At the r2SCAN meta-GGA level, Rh₁₂IrPt₃ [P4/mmm] shows a mean Bader charge on rhodium atoms of 0.09 e, a mean Bader charge on iridium atoms of -0.14 e and a mean Bader charge on platinum atoms of -0.32 e.

At the r2SCAN meta-GGA level, WMn₄Al₃ [P4/mmm] shows a mean Bader charge on tungsten atoms of 0.11 e, a mean Bader charge on manganese atoms of -0.78 e and a mean Bader charge on aluminum atoms of 1.01 e.

According to r2SCAN meta-GGA, La₂Cu₄GaSi₃ [P4̄m2] has a mean Bader charge on lanthanum atoms of 1.52 e, a mean Bader charge on copper atoms of -0.42 e, a mean Bader charge on gallium atoms of -0.04 e and a mean Bader charge on silicon atoms of -0.45 e.

According to r2SCAN meta-GGA, TbHoZn₂As₂O₂ [P4mm] has a mean Bader charge on terbium atoms of 2.09 e, a mean Bader charge on holmium atoms of 2.10 e, a mean Bader charge on zinc atoms of 0.51 e, a mean Bader charge on arsenic atoms of -1.21 e and a mean Bader charge on oxygen atoms of -1.40 e.

At the r²SCAN+U level, Cs2U3MoO12 [R-3m] shows a mean Bader charge on cesium atoms of 0.92 e, a mean Bader charge on uranium atoms of 3.05 e, a mean Bader charge on molybdenum atoms of 2.50 e and a mean Bader charge on oxygen atoms of -1.12 e.

At the r2SCAN meta-GGA level, Ce₂Cu₅Zn₂ [R3̄m] shows a mean Bader charge on cerium atoms of 1.25 e, a mean Bader charge on copper atoms of -0.40 e and a mean Bader charge on zinc atoms of -0.26 e.

According to r²SCAN+rVV10, Cs₂SiOSe₂ [C2/m] has a mean Bader charge on cesium atoms of 0.81 e, a mean Bader charge on silicon atoms of 2.81 e, a mean Bader charge on oxygen atoms of -1.69 e and a mean Bader charge on selenium atoms of -1.37 e.

At the r2SCAN meta-GGA level, Y6Pd5Cu [Cmmm] shows a mean Bader charge on yttrium atoms of 1.63 e, a mean Bader charge on palladium atoms of -1.70 e and a mean Bader charge on copper atoms of -1.28 e.

According to r2SCAN meta-GGA, V₅Al₈ [Fmm2] has a mean Bader charge on vanadium atoms of 0.20 e and a mean Bader charge on aluminum atoms of -0.13 e.

At the r2SCAN meta-GGA level, Co₁₃Rh₃ [P6̄m2] shows a mean Bader charge on cobalt atoms of 0.13 e and a mean Bader charge on rhodium atoms of -0.56 e.

According to r2SCAN meta-GGA, ScZr₄P₅ [I4/mmm] has a mean Bader charge on scandium atoms of 1.67 e, a mean Bader charge on zirconium atoms of 1.77 e and a mean Bader charge on phosphorus atoms of -1.75 e.

At the r2SCAN meta-GGA level, La₆ZnGa₃ [P2₁/m] shows a mean Bader charge on lanthanum atoms of 0.94 e, a mean Bader charge on zinc atoms of -1.42 e and a mean Bader charge on gallium atoms of -1.40 e.